{"compound": "Rb₂TlBiF₆", "space_group": "Fm-3m, cubic", "method": "r2SCAN+rVV10", "net magnetic moment [μB per atom]": 0.0}
{"compound": "Ti₂CN", "space_group": "R-3m, rhombohedral", "method": "anisotropic Eliashberg theory in r2SCAN", "superconducting temperature by anisotropic Eliashberg theory in r2SCAN [K]": 2.4}
{"compound": "KNaB₂O₄", "space_group": "C2, monoclinic", "method": "r2SCAN", "formation energy [eV per atom]": -2.4}
{"compound": "MgPtSi", "space_group": "Pnma, orthorhombic", "method": "r2SCAN+rVV10", "volume [Å³ per atom]": 16}
{"compound": "Li₄Be₂AlGe", "space_group": "P-6m2, hexagonal", "method": "r2SCAN", "formation energy [eV per atom]": -0.1}
{"compound": "yttrium(III) selenide", "space_group": "Pnma, orthorhombic", "method": "r2SCAN+rVV10", "volume [Å³ per atom]": 24}
{"compound": "RhSe₃", "space_group": "C2/m, monoclinic", "method": "r2SCAN+D4", "formation energy [eV per atom]": -0.3}
{"compound": "C₅H₄", "space_group": "C2/m, monoclinic", "method": "r2SCAN+rVV10", "net magnetic moment [μB per atom]": 0.0}
{"compound": "RbH₄Cl₅", "space_group": "I-4, tetragonal", "method": "LDA", "depth of absorption at 30.4 nm by TDDFT [nm]": 152.3, "depth of absorption at 58.4 nm by TDDFT [nm]": 12.0, "reflectance at 30.4 nm by TDDFT [%]": 0.27, "reflectance at 58.4 nm by TDDFT [%]": 5.7, "depth of absorption at 30.4 nm over that at 58.4 nm": 12.7}
{"compound": "HfZrPdN", "space_group": "Cmcm, orthorhombic", "method": "r2SCAN, from the Fermi surface", "mean plasma frequency [eV]": 4.08}
{"compound": "potassium tribromide", "space_group": "Pnnm, orthorhombic", "method": "the Bethe-Salpeter equation (on r2SCAN's bands)", "binding energy of the lowest singlet exciton by the Bethe-Salpeter equation [eV]": 2.022, "height of the lowest singlet exciton above the lowest triplet [meV]": 530.8}
{"compound": "SrRh₂P₂", "space_group": "I4/mmm, tetragonal", "method": "PBEsol", "phonon-limited resistivity at 300 K along the best direction [μΩ cm]": 33.75, "ratio of the highest to the lowest resistivity by direction": 1.02, "resistivity at 300 K of a square wire 8 nm wide [μΩ cm]": 46.3}